Computed values

Ca3 Np1 O6 (#148)
functional: r2SCAN shifted to the HSE06 gap
onset of direct absorption at 1 per μm: 5.30 eV
calculated onset above band gap: 0.95 eV
onset of direct absorption at 10 per μm: 5.49 eV
direct absorption at 589 nm: 0.00 per μm
efficiency of an ideal solar cell 0.5 μm thick by direct absorption: 0.0 %

F6 Na1 Tl1 Zn1 (#163)
functional: r2SCAN shifted to the HSE06 gap
onset of direct absorption at 1 per μm: 5.43 eV
calculated onset above band gap: 0.50 eV
onset of direct absorption at 10 per μm: 6.14 eV
direct absorption at 589 nm: 0.00 per μm
efficiency of an ideal solar cell 0.5 μm thick by direct absorption: 0.0 %

CH4N6 (#14)
functional: r2SCAN+rVV10 shifted to the HSE06 gap
onset of direct absorption at 1 per μm: 5.46 eV
calculated onset above band gap: 0.07 eV
onset of direct absorption at 10 per μm: 5.48 eV
direct absorption at 589 nm: 0.00 per μm
efficiency of an ideal solar cell 0.5 μm thick by direct absorption: 0.0 %

Bi2 O12 Sm2 Ti3 (#139)
functional: r2SCAN shifted to the HSE06 gap
remark: 4f levels left out
onset of direct absorption at 1 per μm: 4.60 eV
calculated onset above band gap: 0.94 eV
onset of direct absorption at 10 per μm: 5.07 eV
direct absorption at 589 nm: 0.00 per μm
efficiency of an ideal solar cell 0.5 μm thick by direct absorption: 0.0 %

Br6 Na1 Sr1 Y1 (#163)
functional: r2SCAN+rVV10 shifted to the HSE06 gap
onset of direct absorption at 1 per μm: 5.48 eV
calculated onset above band gap: 0.23 eV
onset of direct absorption at 10 per μm: 5.60 eV
direct absorption at 589 nm: 0.00 per μm
efficiency of an ideal solar cell 0.5 μm thick by direct absorption: 0.0 %

Cl4 V1 Zn1 (#10)
functional: r2SCAN+U+rVV10 shifted to the HSE06 gap
onset of direct absorption at 1 per μm: 4.22 eV
calculated onset above band gap: 0.35 eV
onset of direct absorption at 10 per μm: 4.66 eV
direct absorption at 589 nm: 0.00 per μm
efficiency of an ideal solar cell 0.5 μm thick by direct absorption: 0.0 %

Pb(AsF6)F (P-1)
functional: r2SCAN+rVV10 shifted to the HSE06 gap
onset of direct absorption at 1 per μm: 6.38 eV
calculated onset above band gap: 0.35 eV
onset of direct absorption at 10 per μm: 6.85 eV
direct absorption at 589 nm: 0.00 per μm
efficiency of an ideal solar cell 0.5 μm thick by direct absorption: 0.0 %

Cl6 Cs1 Mg1 Sm1 (#149)
functional: r2SCAN+rVV10 shifted to the HSE06 gap
remark: 4f levels left out
onset of direct absorption at 1 per μm: 6.58 eV
calculated onset above band gap: 0.06 eV
onset of direct absorption at 10 per μm: 6.69 eV
direct absorption at 589 nm: 0.00 per μm
efficiency of an ideal solar cell 0.5 μm thick by direct absorption: 0.0 %

Bi1 Br4 Tl1 (#15)
functional: r2SCAN+rVV10 shifted to the HSE06 gap
onset of direct absorption at 1 per μm: 3.74 eV
calculated onset above band gap: 0.33 eV
onset of direct absorption at 10 per μm: 3.94 eV
direct absorption at 589 nm: 0.00 per μm
efficiency of an ideal solar cell 0.5 μm thick by direct absorption: 0.5 %

F6 Ni2 Pd1 (#162)
functional: r2SCAN+U shifted to the HSE06 gap
onset of direct absorption at 1 per μm: 4.21 eV
calculated onset above band gap: 0.47 eV
onset of direct absorption at 10 per μm: 5.15 eV
direct absorption at 589 nm: 0.00 per μm
efficiency of an ideal solar cell 0.5 μm thick by direct absorption: 0.0 %

C9H7FN2O (P212121)
functional: r2SCAN+rVV10 shifted to the HSE06 gap
onset of direct absorption at 1 per μm: 4.41 eV
calculated onset above band gap: 0.26 eV
onset of direct absorption at 10 per μm: 4.41 eV
direct absorption at 589 nm: 0.00 per μm
efficiency of an ideal solar cell 0.5 μm thick by direct absorption: 0.0 %

Au1 Br2 K1 (#166)
functional: r2SCAN+rVV10 shifted to the HSE06 gap
onset of direct absorption at 1 per μm: 4.99 eV
calculated onset above band gap: 0.57 eV
onset of direct absorption at 10 per μm: 5.64 eV
direct absorption at 589 nm: 0.00 per μm
efficiency of an ideal solar cell 0.5 μm thick by direct absorption: 0.0 %

BeO (beryllium monoxide) (#136)
functional: r2SCAN shifted to the HSE06 gap
onset of direct absorption at 1 per μm: 9.23 eV
calculated onset above band gap: 0.09 eV
onset of direct absorption at 10 per μm: 9.75 eV
direct absorption at 589 nm: 0.00 per μm
efficiency of an ideal solar cell 0.5 μm thick by direct absorption: 0.0 %

Ca1 Cd2 Cl6 (#146)
functional: r2SCAN+rVV10 shifted to the HSE06 gap
onset of direct absorption at 1 per μm: 5.28 eV
calculated onset above band gap: 0.26 eV
onset of direct absorption at 10 per μm: 5.71 eV
direct absorption at 589 nm: 0.00 per μm
efficiency of an ideal solar cell 0.5 μm thick by direct absorption: 0.0 %

cryolite-type sodium hexafluoroscandate
functional: r2SCAN shifted to the HSE06 gap
onset of direct absorption at 1 per μm: 9.33 eV
calculated onset above band gap: 0.00 eV
onset of direct absorption at 10 per μm: 9.38 eV
direct absorption at 589 nm: 0.00 per μm
efficiency of an ideal solar cell 0.5 μm thick by direct absorption: 0.0 %

Zn2TiO4 (dizinc titanate) (#5)
functional: r2SCAN shifted to the HSE06 gap
onset of direct absorption at 1 per μm: 4.27 eV
calculated onset above band gap: 0.30 eV
onset of direct absorption at 10 per μm: 4.64 eV
direct absorption at 589 nm: 0.00 per μm
efficiency of an ideal solar cell 0.5 μm thick by direct absorption: 0.0 %

Y4Zr3O12 (P-1)
functional: r2SCAN shifted to the HSE06 gap
onset of direct absorption at 1 per μm: 5.93 eV
calculated onset above band gap: 0.07 eV
onset of direct absorption at 10 per μm: 6.34 eV
direct absorption at 589 nm: 0.00 per μm
efficiency of an ideal solar cell 0.5 μm thick by direct absorption: 0.0 %

Bi2FeGaO6 (Cm)
functional: r2SCAN+U shifted to the HSE06 gap
onset of direct absorption at 1 per μm: 3.58 eV
calculated onset above band gap: 0.45 eV
onset of direct absorption at 10 per μm: 3.84 eV
direct absorption at 589 nm: 0.00 per μm
efficiency of an ideal solar cell 0.5 μm thick by direct absorption: 0.9 %

Ga2TiF6 (C2/m)
functional: r2SCAN+U+rVV10 shifted to the HSE06 gap
onset of direct absorption at 1 per μm: 3.23 eV
calculated onset above band gap: 0.00 eV
onset of direct absorption at 10 per μm: 3.34 eV
direct absorption at 589 nm: 0.00 per μm
efficiency of an ideal solar cell 0.5 μm thick by direct absorption: 2.5 %

Cl6 Cs1 In1 Mg1 (#149)
functional: r2SCAN+rVV10 shifted to the HSE06 gap
onset of direct absorption at 1 per μm: 5.41 eV
calculated onset above band gap: 0.05 eV
onset of direct absorption at 10 per μm: 5.69 eV
direct absorption at 589 nm: 0.00 per μm
efficiency of an ideal solar cell 0.5 μm thick by direct absorption: 0.0 %

N6 Na3 Pa1 U2 (#12)
functional: r2SCAN shifted to the HSE06 gap
onset of direct absorption at 1 per μm: 3.08 eV
calculated onset above band gap: 0.08 eV
onset of direct absorption at 10 per μm: 3.47 eV
direct absorption at 589 nm: 0.00 per μm
efficiency of an ideal solar cell 0.5 μm thick by direct absorption: 3.5 %

GeOSe (P21/c)
functional: r2SCAN+rVV10 shifted to the HSE06 gap
onset of direct absorption at 1 per μm: 3.30 eV
calculated onset above band gap: 0.32 eV
onset of direct absorption at 10 per μm: 3.85 eV
direct absorption at 589 nm: 0.00 per μm
efficiency of an ideal solar cell 0.5 μm thick by direct absorption: 2.5 %

Li2O2 (dilithium peroxide) (#71)
functional: r2SCAN shifted to the HSE06 gap
onset of direct absorption at 1 per μm: 4.64 eV
calculated onset above band gap: 0.55 eV
onset of direct absorption at 10 per μm: 9.31 eV
direct absorption at 589 nm: 0.00 per μm
efficiency of an ideal solar cell 0.5 μm thick by direct absorption: 0.0 %

Mg1 O6 Si2 Zn1 (#15)
functional: r2SCAN shifted to the HSE06 gap
onset of direct absorption at 1 per μm: 6.48 eV
calculated onset above band gap: 0.48 eV
onset of direct absorption at 10 per μm: 7.58 eV
direct absorption at 589 nm: 0.00 per μm
efficiency of an ideal solar cell 0.5 μm thick by direct absorption: 0.0 %

B1 Mg1 O4 Y1 (#62)
functional: r2SCAN shifted to the HSE06 gap
onset of direct absorption at 1 per μm: 6.41 eV
calculated onset above band gap: 0.28 eV
onset of direct absorption at 10 per μm: 7.56 eV
direct absorption at 589 nm: 0.00 per μm
efficiency of an ideal solar cell 0.5 μm thick by direct absorption: 0.0 %

C16H15F3N2S (#2)
functional: r2SCAN+rVV10 shifted to the HSE06 gap
onset of direct absorption at 1 per μm: 4.30 eV
calculated onset above band gap: 0.06 eV
onset of direct absorption at 10 per μm: 4.35 eV
direct absorption at 589 nm: 0.00 per μm
efficiency of an ideal solar cell 0.5 μm thick by direct absorption: 0.0 %

Ag1 As1 O1 S1 (#4)
functional: r2SCAN shifted to the HSE06 gap
onset of direct absorption at 1 per μm: 2.85 eV
calculated onset above band gap: 0.04 eV
onset of direct absorption at 10 per μm: 3.51 eV
direct absorption at 589 nm: 0.00 per μm
efficiency of an ideal solar cell 0.5 μm thick by direct absorption: 6.2 %

Br9 Cs3 Mn2 Sn1 (#164)
functional: r2SCAN+U+rVV10 shifted to the HSE06 gap
onset of direct absorption at 1 per μm: 3.40 eV
calculated onset above band gap: 0.45 eV
onset of direct absorption at 10 per μm: 3.51 eV
direct absorption at 589 nm: 0.00 per μm
efficiency of an ideal solar cell 0.5 μm thick by direct absorption: 1.4 %

ScCmGe2O7 (#5)
functional: r2SCAN shifted to the HSE06 gap
onset of direct absorption at 1 per μm: 5.56 eV
calculated onset above band gap: 0.61 eV
onset of direct absorption at 10 per μm: 6.46 eV
direct absorption at 589 nm: 0.00 per μm
efficiency of an ideal solar cell 0.5 μm thick by direct absorption: 0.0 %

K2CdBr2F2 (I4/mmm)
functional: r2SCAN+rVV10 shifted to the HSE06 gap
onset of direct absorption at 1 per μm: 4.81 eV
calculated onset above band gap: 0.11 eV
onset of direct absorption at 10 per μm: 5.81 eV
direct absorption at 589 nm: 0.00 per μm
efficiency of an ideal solar cell 0.5 μm thick by direct absorption: 0.0 %

Fr2 K4 O5 Zn2 (#12)
functional: r2SCAN shifted to the HSE06 gap
onset of direct absorption at 1 per μm: 2.93 eV
calculated onset above band gap: 0.07 eV
onset of direct absorption at 10 per μm: 4.68 eV
direct absorption at 589 nm: 0.00 per μm
efficiency of an ideal solar cell 0.5 μm thick by direct absorption: 5.1 %

O12 P4 V1 (#4)
functional: r2SCAN+U shifted to the HSE06 gap
onset of direct absorption at 1 per μm: 3.78 eV
calculated onset above band gap: 0.70 eV
onset of direct absorption at 10 per μm: 3.86 eV
direct absorption at 589 nm: 0.00 per μm
efficiency of an ideal solar cell 0.5 μm thick by direct absorption: 0.9 %